Calculated properties

| compound | space group | system | method | remark | Si-29 contact hyperfine constant [MHz] | b(²⁹Si) (A∥ = a + 2b) [MHz] |
|---|---|---|---|---|---|---|
| diamond cubic Si | Fd-3m | interstitial Mn, charge +1, spin 2, about C3v symmetry, nucleus: Si with 4 Si at 2.35 to 2.43 Å and 1 Mn at 2.78 Å, 2.78 Å from the atom with the most spin, mean of 3 alike | DD-PBE0 on HSE06 geometries | the isotropic part lacks core polarization | -2.58 | -0.39 |